Simulation summary

[r2SCAN+rVV10] MnInSn2Se5 (Cmc21): absolute value of the spin moment μ_S at the Mn site (SOC included) = 3.98 μ_B, total spin magnetic moment with spin-orbit coupling = 4.01 μB per formula unit
[r2SCAN+rVV10] K2TlNpS4 (P2/m): absolute value of the spin moment μ_S at the Np site (SOC included) = 2.45 μ_B, absolute value of the spin moment μ_S at the S site (SOC included) = 0.11 μ_B
[r2SCAN meta-GGA] FeRh5Ir6 (Immm): absolute value of the spin moment μ_S at the Fe site (SOC included) = 3.20 μ_B, absolute value of the spin moment μ_S at the Rh site (SOC included) = 0.11 μ_B
[r2SCAN meta-GGA] HfTi2Ga (Cmcm): absolute value of the spin moment μ_S at the Ti site (SOC included) = 0.58 μ_B
[r2SCAN+rVV10] PdVTe4 (Cm): absolute value of the spin moment μ_S at the V site (SOC included) = 1.47 μ_B
[r2SCAN+rVV10] PaHBrCl (R3m): absolute value of the spin moment μ_S at the Pa site (SOC included) = 1.08 μ_B, total spin magnetic moment with spin-orbit coupling = 1.94 μB per formula unit
[r2SCAN meta-GGA] Ti4VIr5 (Pmmm): absolute value of the spin moment μ_S at the V site (SOC included) = 0.69 μ_B, total spin magnetic moment with spin-orbit coupling = 0.44 μB per formula unit
[r2SCAN meta-GGA] HfFeCo (Imma): absolute value of the spin moment μ_S at the Hf site (SOC included) = 0.39 μ_B, absolute value of the spin moment μ_S at the Fe site (SOC included) = 2.53 μ_B, absolute value of the spin moment μ_S at the Co site (SOC included) = 1.37 μ_B, total spin magnetic moment with spin-orbit coupling = 3.00 μB per formula unit
[r2SCAN+U+rVV10] Cs3MnI5 (I4/mcm): absolute value of the spin moment μ_S at the Mn site (SOC included) = 4.49 μ_B, total spin magnetic moment with spin-orbit coupling = 5.00 μB per formula unit
[r2SCAN meta-GGA] TiCoNiSn (F-43m): absolute value of the spin moment μ_S at the Co site (SOC included) = 1.45 μ_B
[r2SCAN+rVV10] Pu2SnCl8 (C2/m): absolute value of the spin moment μ_S at the Pu site (SOC included) = 4.54 μ_B
[r2SCAN+U] BiNiIrO6 (P42nm): absolute value of the spin moment μ_S at the Ni site (SOC included) = 1.68 μ_B, absolute value of the spin moment μ_S at the Ir site (SOC included) = 0.69 μ_B